Calculated properties

crystal	symmetry	functional	result
LiRu9 intermetallic	P-3m1, no. 164	r2SCAN	density 11.10 g/cm³; energy above competing phases 32 meV/atom; cohesive energy 5.79 eV/atom; states at Fermi level 0.74 per eV per atom
Co8AgCa11Ge12O48	C2, no. 5	r²SCAN+U	density 4.74 g/cm³; energy above competing phases 20 meV/atom
KInGe4Se8S2	I-4	r²SCAN+rVV10	density 3.39 g/cm³; energy above competing phases 40 meV/atom; cohesive energy 3.44 eV/atom
GeSi4H2	Cmcm	r²SCAN+D4	density 2.49 g/cm³; energy above competing phases 32 meV/atom